optB86b-vdW on r2SCAN geometries predicts that Pt impurity in orthorhombic Ni$_{2}$Si (Pnma, No. 62) (element-rich limits at μ$_{i}$ = μ$_{i}$(pure element) or where a vacancy formation energy reaches zero, other compounds neglected) (remark: the same calculation in r2SCAN missed its lab check) has an equilibrium activation energy for diffusion by the Ni vacancy mechanism, relative to its most stable site (Ni-rich limit) of 2.28 eV and a Q (V_Ni mechanism, equilibrium, Si-rich, from the most stable site) of 1.48 eV.
r2SCAN-D4/SMD//B3LYP-D4 gives the aqueous cleavage of the Si-O bond of Si(CH3)2-O in the ring Si(CH3)2O(SiH2O)2 (a cluster model of a low-k organosilicate) by HF with H3O⁺ (adduct-free direct pathway, 1 M etchant as a preformed complex, 3 added explicit waters) (remark: this method missed its lab check) a Gibbs energy change ΔG for forming the prereaction complex from the separated reactants at 25 °C of 32.8 kJ/mol, a Gibbs free energy of the transition state (Si–F formation, Si–O cleavage, 3 H transfers) relative to the separated reactants at 25 °C of 83.5 kJ/mol and a Gibbs free energy change from the separated reactants to the product complex at 25 °C of 1.9 kJ/mol.
rev-vdW-DF2 predicts that adsorbed CCCC(C)O → adsorbed CCCCC + adsorbed O on η2-CuAl(001) with Al/Cu termination, lattice axes labelled so that b < c < a (remark: not checked against measurements; the surface itself rearranges) has a Δ$_{r}$E for separately adsorbed species of -0.74 eV.
DFT-r2SCAN predicts that a Zn atom (neighbours O at 1.96, 2.04, 2.08, 2.22 and 2.26 Å; nearest metal In at 2.99 Å; 1.74 Å from the defect) at an O vacancy (charge +2; the missing O was bonded to 2 In and 1 Zn; nearest metals Zn at 1.7 Å, In at 2.5 Å, In at 2.6 Å, In at 3.4 Å and In at 3.5 Å) in amorphous indium gallium zinc oxide with an atomic ratio of In:Ga:Zn = 10:1:1 (remark: not checked against measurements; a learned potential made the glass; without the cell's charged background, about 0.2 eV higher per unit of positive charge; with the core hole its sign may differ) has an initial-state Zn 1s core-level shift (CLS) from the mean Zn binding energy in the defect-free film of 0.65 eV and a defect-induced initial-state shift in the Zn 1s binding energy of the same atom of 1.01 eV.
DFT-r2SCAN predicts that an ordered alloy with Se on 1 of 16 Mo sites in Mo (Im-3m) (neutral Mo15Se cell of symmetry Pm-3m, in tension along [100], other stresses relaxed) has a volume change at 1% tensile strain of 0.4 %, a volume change at 2.5% tensile strain of 1.0 %, a volume change at 5% tensile strain of 2.0 %, a volume change at 7.5% tensile strain of 3.0 %, a volume change at 10% tensile strain of 3.8 % and a volume change at 12.5% tensile strain of 4.4 %.
ωB97M-V/SMD//B3LYP-D4 with no outer waters gives the aqueous conversion of [Zr(C6H5O7)(H2O)5]⁺ (square antiprismatic, singlet, ligand bound by 1 alcohol O and 2 carboxyl O, protonated at carboxyl O) to [Zr(C6H6O7)(OH)(H2O)4]⁺ (pentagonal bipyramidal, singlet, ligand bound by 1 alcohol O and 1 carboxyl O, protonated at carboxyl O ×2) (balanced by liquid water; ligand, in any protonation state: citrate) (remark: not checked against measurements) a standard Gibbs free energy change at 25 °C of 16.9 kJ/mol.
DFT-HSE06 gives S on P's site next to a vacancy of Ga in zinc-blende GaP (F-43m) (charge -1, spin 1/2, about Cs symmetry, nucleus: P with 3 Ga at 2.33 to 2.37 Å, with the most spin, mean of 2 alike) (remark: the isotropic part lacks core polarization) a ³¹P HFC A$_{xx}$ (principal value of smallest magnitude) of 369 MHz, a ³¹P A-tensor principal component of second-largest magnitude of 373 MHz and a ³¹P principal hyperfine coupling constant (largest in magnitude) of 712 MHz.
ωB97M-V/SMD//B3LYP-D4 gives low-k OSG Si-C hydrolysis (aqueous, ethylenediamine-assisted, cluster model Si(OSiH$_{3}$)(OH)$_{2}$-CH$_{3}$) (1 M etchant, 3 more waters treated explicitly, associative channel) (remark: this method missed its lab check; the change with temperature is unreliable) a free energy of activation ΔG$_{act}$ (80 °C, max. rise from reactants or any prior minimum) of 159.0 kJ/mol and a log10 of the reaction rate per bond in 1/s from the Eyring equation at 80 °C with 1 M etchant of -10.6.